Calculations on InSb3S6 (space group Cmc21) with HSE06+D3 yield a theoretical band gap of 1.99 eV.

With r2SCAN meta-GGA, we obtain for intermetallic TbAu3In2 (space group P63/mmc) a mean atomic volume of 21.1 Å³ per atom.

With r2SCAN+U, Reuss's bound at 300 K, we obtain for Li<sub>2</sub>CrO<sub>3</sub> (space group C2/m) a Reuss-averaged bulk modulus at 300 K from r2SCAN with a Hubbard U correction of 113.0 GPa.

Calculations on Sc<sub>3</sub>Ni<sub>2</sub>AuSnSb<sub>2</sub> (space group P3m1) with r2SCAN meta-GGA yield a magnetic moment of 0.00 μ_B/atom.

With r2SCAN meta-GGA, we obtain for YFe<sub>3</sub>IrAs<sub>12</sub> (space group R-3) a theoretical lowest direct bandgap of 0.77 eV.

Calculations on scandium monoboride (ScB) (space group R-3m) with r2SCAN+rVV10 yield a ΔH<sub>f</sub> of -0.66 eV/atom.

Calculations on PdS2 (space group P21/c) with r2SCAN+rVV10 yield a theoretical density of 4.95 g/cm3, an E<sub>compound</sub> − E<sub>competing</sub> phases of -30 meV per atom and a cohesive energy E<sub>c</sub> of 3.88 eV/atom. Experiment gives PdS2 (phase not stated) a density of 4.92 g/cm³ (phase prepared at 63 kbar, 1450 C, pycnometry).

With r2SCAN meta-GGA, we obtain for PbThMo10Re2Se4S12 (space group P-1) a theoretical band gap of 1.03 eV.

Calculations on orthorhombic CaNbO<sub>3</sub> (compare: mixture) with BEEF-vdW against the same mixture relaxed again yield a BEEF-vdW energy relative to the mixture of competing phases of 62 meV per atom.

Calculations on ordered Mg<sub>0.75</sub>Cd<sub>0.25</sub>Sb<sub>2</sub> (space group C222) with strained cells' stresses (r2SCAN+rVV10) yield a longitudinal modulus used as AMSET input of 54 GPa.

Calculations on Mg<sub>2</sub>Ni<sub>2</sub>Al<sub>2</sub>O<sub>9</sub> (space group P-3c1) (temperature: 300) with r2SCAN meta-GGA yield a maximum directional lattice thermal conductivity at 300 K from the Boltzmann transport equation with r2SCAN of 19.41 W m-1 K-1, an isotope-pure κ<sub>ph</sub> at T = 300 K, averaged over directions (BTE, r2SCAN) of 17.53 W m-1 K-1, a four-phonon contribution to the total scattering rate of heat-carrying phonons at 300 K (BTE, r2SCAN) of 2.3 %, a Λ<sub>50</sub> at 300 K (phonon BTE, r2SCAN) of 58.5 nm, a κ<sub>lat</sub> along the a axis at 300 K from the phonon Boltzmann equation in r2SCAN of 15.89 W m-1 K-1 and a b-axis κ<sub>l</sub> at T = 300 K obtained by solving the BTE with the r²SCAN functional of 15.89 W m-1 K-1.

Calculations on RhSnSbO<sub>6</sub> (11-2) (space group Pc) with r2SCAN meta-GGA yield an E<sub>surf</sub> of 1.43 J/m^2.